- dried amorphous SiO$_{2}$ surface exposing strained Si sites (free OH density 1.4 nm⁻²), tricarbonyl(trimethylenemethane)ruthenium adsorbed, supercell area of 1.45 nm²: transition-state theory on r2SCAN+rVV10 (remark: not checked against measurements; one patch of a glass that a learned potential made; the slab has a lower form) Arrhenius parameter E$_{a}$ of molecular desorption at 250 °C 0.59 eV, base-10 logarithm of the Arrhenius A factor for non-dissociative desorption in s⁻¹ at 250 °C 17.6, lg(k$_{des}$/s⁻¹), molecular desorption, T = 150 °C 10.5, lg(k$_{des}$/s⁻¹), molecular desorption, T = 250 °C 11.9, lg(k$_{des}$/s⁻¹), molecular desorption, T = 350 °C 12.8
- Ru (0001), bare, bis(ethylcyclopentadienyl)ruthenium adsorbed on a full inhibitor layer of ethanol (bound by EtOH → C2H5O* + ½ H2; 5.7 per nm²), less one molecule per cell,, supercell area of 1.57 nm²: transition-state theory on optB88-vdW//r2SCAN+rVV10 (remark: not checked against measurements; with estimated vibrations) Arrhenius parameter E$_{a}$ of molecular desorption at 250 °C 0.76 eV, lg(k$_{des}$/s⁻¹), molecular desorption, T = 150 °C 9.1, lg(k$_{des}$/s⁻¹), molecular desorption, T = 250 °C 10.9, lg(k$_{des}$/s⁻¹), molecular desorption, T = 350 °C 12.1